{"formula": "Cu", "sg": "Fm-3m, No. 225", "case": "interstitial-substitutional C-P pair (P on the Cu site), 108-site cell, 1.75 Å separation, no common host neighbours, C with 4 Cu neighbours", "xc": "r2SCAN", "off-center displacement of P [angstrom]": 0.53}